{"compound": "RuSi", "space_group": "Pm-3m", "system": "free-standing 2.27 nm thick (110) film, 11 atomic layers, 300 K, current along [1-10]", "method": "PBEsol + non-self-consistent spin-orbit coupling on rescaled r2SCAN geometries", "remark": "not checked against measurements", "ballistic conductance per width [G₀/nm]": 11.9, "ballistic conductance per cross-sectional area [×10¹⁵ S/m²]": 0.406, "ratio to the bulk's ballistic conductance per area": 0.943, "ratio to the bulk's conductivity (at the same constant relaxation time)": 0.692}